Task: estimate the rev-vdW-DF2 result for Sb2 Si1 Te4 (R3m) (R3m order with 30% unlike pairs).
Answer: energy difference ΔE with respect to the R-3m arrangement having 40% dissimilar-atom pairs 2.612 meV atom⁻¹

Task: estimate the r2SCAN+rVV10 result for Bi2 Ge1 Te4 (R3m) (R3m order with 30% unlike pairs).
Answer: energy difference ΔE with respect to the R-3m arrangement having 40% dissimilar-atom pairs 6.903 meV atom⁻¹